Computed values

clean Ag(111), ordered monolayer of the thiol C7H8S (R-SH → RS* + ½ H2, R = benzyl), surface density 4.63 molecules per nm², 2 in each cell | optB88-vdW on rev-vdW-DF2 geometries (remark: not checked against measurements; noisy by about 0.05 eV) | φ (uncoated substrate) 4.79 eV
clean Cu(100), ordered monolayer of the carboxylic acid C8H8O2 (R-COOH → RCOO* + ½ H2, R = benzyl), surface density 4.51 molecules per nm², 2 in each cell | optB88-vdW on rev-vdW-DF2 geometries (remark: not checked against measurements; noisy by about 0.05 eV) | φ (uncoated substrate) 4.83 eV
clean Pt(111), ordered monolayer of the phosphonic acid C18H39O3P (R-PO(OH)2 → RPO3H* + ½ H2, R = octadecyl), surface density 5 molecules per nm², 1 in each cell | rev-vdW-DF2 (remark: not checked against measurements) | φ (uncoated substrate) 5.99 eV
clean Ir(111), ordered monolayer of the alkyne C8H6 (R-C≡CH → RCC* + ½ H2, R = phenyl), surface density 3.93 molecules per nm², 2 in each cell | optB88-vdW on rev-vdW-DF2 geometries (remark: not checked against measurements; noisy by about 0.05 eV) | φ (uncoated substrate) 5.77 eV
clean Ta(110), ordered monolayer of C6H6O (R-OH → RO* + ½ H2, R = phenyl), surface density 3.72 molecules per nm², 2 in each cell | r²SCAN+rVV10 on rev-vdW-DF2 geometries (remark: not checked against measurements) | φ (uncoated substrate) 5.02 eV